1. vitreous Ta3N5, reaction Ta-N + H2 → Ta-H + H-N of one molecule with one Ta-N bond, at one 2.2 Å bond picked for a low transition state, with the attacked Ta bonded to 6 N, and the leaving N to 4 Ta at angles of 96°, 98° and 160° to the bond, in the product: r2SCAN+rVV10 (remark: a learned potential made the glass; other bonds change too; the attacked bond doesn't fully break) distance from the attacked Ta to the leaving N 2.38 Å, distance from the attacked Ta to the molecule's attacking H 1.84 Å, distance from the molecule's attacking H to the transferred H 2.22 Å, distance from the leaving N to the transferred H 1.03 Å